## bare W(110), aniline adsorbed, 1.13 nm² cell
RPBE//r2SCAN+rVV10 results
remark: not checked against measurements
E_ads of the molecule (negative = bound): -1.34 eV

## N_O defect in amorphous Ga2O3, at an O site originally bonded to Ga at 1.84 Å, Ga at 1.84 Å, Ga at 1.91 Å
DD-PBE0 results
remark: a learned potential made the glass; not checked against measurements, and a related check on crystals missed; a single hole may be bound too weakly; one site in one model; may include the glass's own relaxation
effective correlation energy U_eff: 0.93 eV

## Er-substituted wurtzite AlN (4.17% cation-site substitution), stress-free, one quasi-random Al46Er2N48 cell, uniform polarization reversal through the layered hexagonal structure
r2SCAN+rVV10 results
remark: 4f levels left out
volume per cation site at the transition state: 20.09 Å3
c/a at the transition state: 1.294
calculated band gap E_g (at the transition state): 3.7 eV

## clean Ir(111) single-crystal surface, ordered monolayer of the phosphonic acid C12H27O3P (R-PO(OH)2 → RPO3H* + ½ H2, R = dodecyl), 4.49 molecules per nm², 2 per cell
rev-vdW-DF2 results
remark: this kind of calculation missed its lab check
SAM thickness (uncoated surface's top atom to molecules' top atom, H atoms excluded): 14.7 Å